First-principles data

## tetragonal O5SnW in I4mm
GGA-PBEsol results
volume per atom: 19 Å³/atom

## orthorhombic B3N2P in Imm2, uniaxial strain ε = +1.6% along [100]
r²SCAN results
remark: doubtful
m_h* (harmonic average over directions): 0.321 m₀

## orthorhombic O4SnTe in Cmmm
SevenNet-0 (machine-learned potential) results
volume per atom: 14 Å³/atom

## orthorhombic CdHf4O10Zn in Amm2, keeping the CdZnGe4O10 lattice
GGA-PBEsol results
calculated bandgap energy: 3.6 eV